Computed values

crystal & symmetry & method & energy of mixing from RbCdSbCl6 and RbCdSbBr6 in the P312 structure [meV/atom] \\
\hline
RbCdSbBr₃Cl₃ & P1 & OFR2 & -1.361 \\